At the HSE level, Sn₂Cs₃O₃Br [P3̄m1] shows a calculated smallest direct gap of 2.91 eV.
At the HSE level, Tl₂RbCsF₆ [R3] shows a calculated smallest direct gap of 4.16 eV.
At the HSE level, NbTi₂MgN₅ [Cm] shows a calculated smallest direct gap of 2.61 eV.
At the HSEsol level, Mg₄CsP₃ [Amm2] shows a calculated smallest direct gap of 2.36 eV, a volumetric mass density of 2.62 g/cc and a ΔE vs. competing phases of 15 meV atom⁻¹.
At the HSE level, GaIn₃Br₄ [Pmma] shows a calculated smallest direct gap of 1.63 eV.
At the GGA-PBE level, BiLiS₂ [R3̄m] shows a calculated smallest direct gap of 1.41 eV.
According to r²SCAN+rVV10, RuMnO₃ [P1̄] has a calculated smallest direct gap of 0.44 eV.
At the HSE level, NaClF₂ [R3̄m] shows a calculated smallest direct gap of 4.29 eV.
According to HSE, AlTlO₂ [Fd3̄m] has a calculated smallest direct gap of 3.69 eV, a volumetric mass density of 6.80 g/cc and a ΔE vs. competing phases of 49 meV atom⁻¹.
At the HSE level, TlLuF6 [P21/m] shows a calculated smallest direct gap of 5.06 eV.
At the r²SCAN+U level, W₂Cs₃F₉ [R3m] shows a calculated smallest direct gap of 3.85 eV.
According to HSE, BiF3 [R-3c] has a calculated smallest direct gap of 5.22 eV.